Relaxed structures from a DFT study of the aqueous cleavage of the Si-O bond of Si(OH)F2-OSiH3 (a cluster model of SiO2) by acid hydrolysis with H3O⁺; 4 further explicit waters

They can include metastable forms and fragments. Learned potentials proposed many of the starting structures.

The reactants' complex (2 F, 15 H, 7 O and 2 Si atoms, charge +1, singlet), relaxed in B3LYP-D4 in a continuum of water:
26
pbc="F F F"
O 0.983 1.274 -1.338
Si 1.728 1.041 0.065
F 2.788 2.207 0.335
F 2.634 -0.269 -0.091
O 0.764 0.888 1.312
Si -0.084 0.957 2.727
O 0.374 -1.087 -2.735
O -0.693 -2.021 -0.589
O -2.182 -0.134 0.252
O -1.511 2.111 -1.229
O 1.146 -2.529 1.162
H 0.712 -0.222 -2.416
H 0.831 1.43 3.792
H -0.58 -0.397 3.047
H -1.205 1.906 2.565
H 0.05 1.645 -1.343
H 1.155 -1.576 -3.039
H 0.033 -2.218 0.098
H -0.245 -1.694 -1.452
H -1.296 -1.257 -0.238
H -3.121 -0.342 0.133
H -2.021 0.685 -0.273
H -1.96 2.209 -2.085
H -1.633 2.96 -0.774
H 1.36 -3.474 1.213
H 1.975 -2.093 0.901

The products' complex (2 F, 15 H, 7 O and 2 Si atoms, charge +1, singlet), relaxed in B3LYP-D4 in a continuum of water:
26
pbc="F F F"
O -0.128 1.804 -0.829
Si -1.133 2.592 0.158
F -2.171 3.471 -0.684
F -0.258 3.694 0.919
O -0.514 -0.872 -1.107
Si -1.173 -1.6 -2.466
O 1.926 -0.992 -0.074
O -1.955 1.691 1.192
O -1.39 -0.892 1.383
O 2.59 1.433 -0.336
O 1.143 -1.32 2.397
H -0.278 0.839 -1.016
H -2.539 -1.077 -2.699
H -0.273 -1.242 -3.582
H -1.221 -3.069 -2.277
H 1.706 1.782 -0.588
H 1.699 -1.133 0.904
H 1.046 -1.02 -0.561
H -1.754 0.719 1.325
H -0.961 -0.994 -0.217
H -2.078 -1.481 1.73
H -0.561 -1.096 1.878
H 3.171 1.611 -1.093
H 2.274 -0.015 -0.181
H 1.36 -2.179 2.797
H 1.47 -0.653 3.024

An intermediate (2 F, 15 H, 7 O and 2 Si atoms, charge +1, singlet), relaxed in B3LYP-D4 in a continuum of water:
26
pbc="F F F"
O 0.696 -0.678 0.58
Si 0.784 1.053 1.264
F 2.289 0.659 1.741
F 0.941 2.603 1.907
O -0.516 0.662 2.181
Si -1.524 1.416 3.251
O 0.599 1.631 -0.294
O 0.779 0.348 -2.526
O 2.399 -1.398 -1.386
O -1.459 -0.791 -2.765
O -1.689 -1.566 -0.134
H -2.395 -1.11 0.355
H -2.572 0.436 3.617
H -0.781 1.826 4.466
H -2.151 2.605 2.626
H 0.622 2.597 -0.381
H -1.448 -1.56 -3.357
H 1.448 -0.354 -2.269
H -0.135 -0.139 -2.671
H 0.677 0.907 -1.681
H 1.362 -0.978 -0.095
H 2.398 -2.334 -1.646
H -1.818 -2.511 0.054
H -1.633 -1.148 -1.861
H 3.334 -1.15 -1.291
H -0.208 -1.025 0.315

An intermediate (2 F, 15 H, 7 O and 2 Si atoms, charge +1, singlet), relaxed in B3LYP-D4 in a continuum of water:
26
pbc="F F F"
O -1.316 -0.44 -1.606
Si -1.28 -1.126 -0.058
F 0.346 -0.573 0.089
F -2.914 -1.564 -0.21
O -0.814 -2.702 0.116
Si 0.608 -3.503 0.344
O 0.23 1.115 -2.799
O 0.694 3.182 1.131
O -0.257 1.428 2.636
O -1.638 -0.199 1.306
O 1.737 1.527 -0.79
H -2.165 -0.528 -2.066
H 1.541 -3.27 -0.785
H 1.259 -3.088 1.611
H 0.285 -4.947 0.416
H 0.679 0.654 -3.531
H 0.937 1.357 -2.09
H -0.421 0.433 -2.322
H -0.005 3.736 0.747
H 0.14 2.174 1.995
H 0.488 0.959 3.053
H -0.802 0.737 2.076
H 1.109 2.703 0.372
H -2.565 -0.217 1.589
H 2.701 1.449 -0.873
H 1.423 0.703 -0.352

An intermediate (2 F, 15 H, 7 O and 2 Si atoms, charge +1, singlet), relaxed in B3LYP-D4 in a continuum of water:
26
pbc="F F F"
O 0.153 0.705 -2.378
Si 1.334 -0.236 -1.685
F 2.859 0.32 -1.587
F 1.673 -1.083 -3.09
O 0.96 0.723 -0.125
Si 0.469 2.346 -0.009
O -1.407 -1.607 0.363
O 1.519 -0.271 2.094
O 0.946 -1.601 -0.807
O -2.406 0.049 -1.291
O -1.111 -0.704 2.791
H 0.063 0.627 -3.341
H -0.98 2.453 -0.259
H 0.786 2.729 1.383
H 1.249 3.143 -0.975
H -1.343 -1.238 1.305
H -1.89 -0.917 -0.245
H 1.233 0.265 0.792
H 0.636 -0.493 2.474
H 1.992 -1.115 2.014
H 1.086 -2.441 -1.273
H -0.469 -1.668 -0.006
H -2.807 0.835 -0.886
H -1.596 0.376 -1.741
H -1.38 -1.326 3.488
H -1.565 0.13 2.997
